DFT results

| formula | space group | case | method | result |
|---|---|---|---|---|
| BaPbNb₂O₆ | No. 123 | - | DFT (PBE) | electronic density of states near the Fermi level (within about 0.4 eV) 0.294 states/eV per atom |
| SrCu₂Sb₂ (1 0 0) surface | No. 129 | d_slab = 4.6 Å | r2SCAN meta-GGA | vacuum work function 4.00 eV |